Computed values

## TiVAlN (space group #187), at the lattice parameters of TiTaAlN
r²SCAN results
calculated band gap: 0.00 eV